First-principles data

Crystal, Symmetry, System, Theory, Remark, Result
YbPd3B2, P6/mmm, -, SG4, -, density of states within about 0.2 eV of the Fermi energy 0.336 states/eV per atom
CoTi3Cu4, "P4mm, #99", -, HSE, -, density of states within about 0.2 eV of the Fermi energy 0.499 states/eV per atom
CV2, "P-3m1, #164", +1% biaxial strain parallel to (11-20), SCAN, "doubtful: the average over energy may be far from the value at the Fermi level itself, and can even change the other way", density of states within about 0.2 eV of the Fermi energy 0.416 states/eV per atom
Cu2GeTe3, Imm2, -, r²SCAN, -, density of states within about 0.2 eV of the Fermi energy 0.155 states/eV per atom
Co2Rh3Pt2, "C2/m, #12", -, r²SCAN, -, density of states within about 0.2 eV of the Fermi energy 1.059 states/eV per atom; spin polarization ratio near the Fermi energy -14.22 %; largest atomic spin magnetic moment 2.259 μ_B
Co3Ni2Cu2, R3m, at 9 GPa, DFT-LDA, -, density of states within about 0.2 eV of the Fermi energy 0.940 states/eV per atom; spin polarization ratio near the Fermi energy -61.32 %; largest atomic spin magnetic moment 1.537 μ_B
TiCu6Al, "Pmm2, #25", -, vdW-DF-C09, -, density of states within about 0.2 eV of the Fermi energy 0.452 states/eV per atom
EuAu, Cmcm, -, GGA-PBEsol, -, density of states within about 0.2 eV of the Fermi energy 2.331 states/eV per atom; ⟨vF⟩ 1.417 10⁵ m/s; spin polarization ratio near the Fermi energy 75.54 %; largest atomic spin magnetic moment 6.578 μ_B
YFeB, "P4/nmm, #129", +1% biaxial strain parallel to (001), PBEsol+SOC, -, density of states within about 0.2 eV of the Fermi energy 1.034 states/eV per atom; largest atomic spin magnetic moment 0.640 μ_B; maximum magnitude of the site-projected orbital moment 0.020 μ_B
Sc3Au2Al4, "C2/m, #12", in the Sc3Au2Ga4 lattice, GGA-PBEsol, -, density of states within about 0.2 eV of the Fermi energy 0.614 states/eV per atom
B1 ScN, -, -0.5% biaxial strain parallel to (001), DFT-LDA, -, density of states within about 0.2 eV of the Fermi energy 0.030 states/eV per atom
SnNi3, "I4/mmm, #139", -, HSE, -, density of states within about 0.2 eV of the Fermi energy 0.455 states/eV per atom
TaPd7, "I4/mmm, #139", -1.5% biaxial strain parallel to (110), GGA-PBEsol, -, density of states within about 0.2 eV of the Fermi energy 0.467 states/eV per atom; E_strained − E_unstrained 8.436 meV atom⁻¹; half-trace of the in-plane stress tensor (compression negative) -5.822 GPa
Ti6In2N, "P4/mmm, #123", -, DFT-LDA, -, density of states within about 0.2 eV of the Fermi energy 1.250 states/eV per atom
ZrPt6Ag, "P4/mmm, #123", "under biaxial strain of +2.4% in the (001) plane, other dimensions fixed", r²SCAN, -, density of states within about 0.2 eV of the Fermi energy 0.904 states/eV per atom; half-trace of the in-plane stress tensor (compression negative) 10.19 GPa
Ca3PdGa3Ge2, "P-62m, #189", +2% biaxial strain parallel to (0001), r²SCAN, -, density of states within about 0.2 eV of the Fermi energy 0.290 states/eV per atom; E_strained − E_unstrained 5.601 meV atom⁻¹; half-trace of the in-plane stress tensor (compression negative) 2.329 GPa